{"compound": "LuF3", "space_group": "P-3m1", "system": "ε_biax = -1.2% in the (0001) plane", "method": "DFT-PBE", "volume [Å³ per atom]": 13.5}
{"compound": "V2N", "space_group": "I41/amd", "method": "DFT-PBEsol", "volume [Å³ per atom]": 10.4}
{"compound": "VTa3Si4", "space_group": "Pmm2", "method": "PET-OMAD-S (machine-learned potential)", "shear modulus (Hill average) [GPa]": 67.23, "Young's modulus (Hill average) [GPa]": 179.8}
{"compound": "HfSe2", "system": "atomically thin sheet", "method": "DFT-PBEsol", "calculated smallest direct gap [eV]": 1.394}
{"compound": "VNiGeSi", "space_group": "Pmn21", "method": "PET-OMat-S (machine-learned potential)", "formation energy [eV per atom]": -0.17}
{"compound": "Er9Fe10Ge10", "space_group": "Immm", "method": "DFT-PBE", "volume [Å³ per atom]": 17.3}
{"compound": "Sr2ZrRuO6", "space_group": "I4/m", "system": "ε_biax = -4.5% in the (001) plane", "method": "DFT-PBEsol", "net magnetic moment [μB per atom]": 0.20}
{"compound": "sinoite (Si2N2O)", "system": "ε_biax = +1% in the (100) plane", "method": "DFT-PBEsol", "hole mass (harmonic mean over directions) [m_e]": 2.260, "energy relative to the unstrained cell [meV/atom]": 1.931, "mean in-plane stress, positive in tension [GPa]": 2.810}